| Crystal | System | Theory | Remark | Result |
|---|---|---|---|---|
| reaction NiCl₂* + H* → NiCl* + HCl* on Al-terminated Ni₂Al₃(101̄1) | - | RPBE//rev-vdW-DF2 | this method puts whole depositions too far uphill | reaction energy with each species adsorbed separately 1.85 eV |
| chromium adatom on aluminum (100) | - | transition-state theory on RPBE with r²SCAN+rVV10's prefactor | the same calculation in r2SCAN+rVV10 missed its lab check on barriers | jump rate per path along the easiest diffusion direction at 25 °C 30 s⁻¹; jump rate per path along the easiest diffusion direction at 100 °C 5300 s⁻¹; jump rate per path along the easiest diffusion direction at 250 °C 1.9e+06 s⁻¹; jump rate per path along the easiest diffusion direction at 400 °C 5e+07 s⁻¹ |
| Ga2In≡As• dangling-bond center near the Al₂O₃/In₀.₅Ga₀.₅As(110) interface | 1.0 Å into the In0.5Ga0.5As from interface 1, the upper (110) face of In0.5Ga0.5As against Al2O3, total charge 0, reaction: among the atoms of As• + HCl, a step that breaks As-Ga, Al-O, Al-O, Al-O, Al-Cl and O-H and forms As-Cl, Ga-O, Al-O, Al-H, O-Al, Al-O and Al-H | DFT-HSE06 | one path at one site in one model; a more direct path may be much lower; may include a change elsewhere in the stack; not checked against measurements | transition-state energy, E_TS, with the bare neutral dangling bond and HCl in the gas phase as the energy zero 1.91 eV |
| perovskite SrZrO₃ with 1 Mg and 2 Nb both substituting for Zr per 8 formula units | most stable ordering found, relaxed to zero stress, space group P1̄, pc axes ordered a ≤ b ≤ c, single domain at 0 K, clamped lattice | r²SCAN+rVV10 with PBEsol's Born charges and ε∞ | this method missed its lab check | lowest principal static k-value 36.9; middle principal value of the diagonalised static permittivity tensor 39.7; static relative permittivity ε_r (maximum principal value) 54.7 |